Compound, Case, Theory, Result
gas-phase conversion of SiCl(CH3)3 to CH3Si(CH3)2PH2 via protonolysis by PH3 with release of HCl, -, ωB97X-D3(BJ), "relative entropy ΔS of the singlet TS in step 2 of 2 at 298 K and 1 bar (separated reactants as zero) -135.6 J/(mol K); ZPE correction to the TS enthalpy relative to the isolated reactants (singlet surface, step 2 of 2) 2.9 kJ/mol"
gas-phase reaction Ru(cyclo[CHCHCHCHN])(EtCp) + SiH(OSiH3)3 → RuH(cyclo[CHCHCHCHN]) + Si(OSiH3)3(cyclo[C(CH2CH3)CHCHCHCH]), second reactant: a molecular model of a hydride; surface modeled: silica, ωB97X-D3(BJ), "relative entropy ΔS of the singlet TS in step 2 of 2 at 298 K and 1 bar (separated reactants as zero) -227.2 J/(mol K); ZPE correction to the TS enthalpy relative to the isolated reactants (singlet surface, step 2 of 2) 2.5 kJ/mol"
ligand exchange Mo(N(CH3)2)4 + AlH3 → MoH(N(CH3)2)3 + AlH2(N(CH3)2) in the gas phase, -, ωB97X-D3(BJ), "relative entropy ΔS of the singlet TS in step 1 of 2 at 298 K and 1 bar (separated reactants as zero) -137.6 J/(mol K); ZPE correction to the TS enthalpy relative to the isolated reactants (singlet surface, step 1 of 2) 7.2 kJ/mol"
silyl-transfer reaction PtCl2(CO)2 + SiHCl3 → Pt(SiCl3)Cl(CO)2 + HCl in the gas phase, -, ωB97X-D3(BJ), "relative entropy ΔS of the singlet TS in step 2 of 2 at 298 K and 1 bar (separated reactants as zero) -162.7 J/(mol K); ZPE correction to the TS enthalpy relative to the isolated reactants (singlet surface, step 2 of 2) -7.3 kJ/mol"
the gas-phase ligand exchange Ir(Me-amd)(CO)2 + Si2H6 → IrH(CO)2 + CH3NC(CH3)N(CH3)SiH2SiH3, "Me-amd: N,N'-dimethylacetamidinate", ωB97X-D3(BJ), "relative entropy ΔS of the singlet TS in step 2 of 2 at 298 K and 1 bar (separated reactants as zero) -190.4 J/(mol K); ZPE correction to the TS enthalpy relative to the isolated reactants (singlet surface, step 2 of 2) 7.1 kJ/mol"